Simulation summary

formula & symmetry & theory & result \\
\hline
tetragonal CuAlTe$_2$ & I-42d & the relaxation of a second structure type (r2SCAN+rVV10) & theoretical change in the Kohn–Sham gap on adopting the α-NaFeO$_2$ structure type -1.70 eV; relative volume change on going to the α-NaFeO$_2$-type phase -18.1 % \\
cubic vacancy-ordered double perovskite Rb$_2$SnI$_6$ & - & r2SCAN+rVV10 & bulk elastic modulus 14 GPa \\